First-principles data

crystal; space group; system; method; result
Cd2ZnSe2Te; P3m1, No. 156; -; r²SCAN; hole conductivity effective mass (directional harmonic mean) 0.238 m_0
SiGe; Fmmm; -1% biaxial strain in the (001) plane; HSE06; calculated smallest direct gap 0.749 eV